Compound & Symmetry & Functional & Remark & Result \\
\hline
WMo₂O₇ & P2₁/c & r2SCAN+rVV10 & the magnetic order is undecided & maximum on-site magnetic moment 0.15 μ_B; μ_0M_s 0.00 T; absolute value of the spin polarization at EF 0.00 %; energy gain of the FM state over the most stable alternative spin configuration 0.0 meV per magnetic atom \\
NbVSe4 & P63/mmc & r2SCAN+rVV10 & - & maximum on-site magnetic moment 1.23 μ_B; μ_0M_s 0.00 T; absolute value of the spin polarization at EF 0.00 %; energy gain of the FM state over the most stable alternative spin configuration -11 meV per magnetic atom \\
Ta2Co3Si & Cmcm & r²SCAN & the magnetic order is undecided & maximum on-site magnetic moment 0.69 μ_B; μ_0M_s 0.00 T; absolute value of the spin polarization at EF 0.00 %; energy gain of the FM state over the most stable alternative spin configuration -2 meV per magnetic atom \\
Cu₂MnHfS₄ & Pmc2₁ & r2SCAN+rVV10 & - & maximum on-site magnetic moment 4.17 μ_B; μ_0M_s 0.00 T; energy gain of the FM state over the most stable alternative spin configuration -29 meV per magnetic atom \\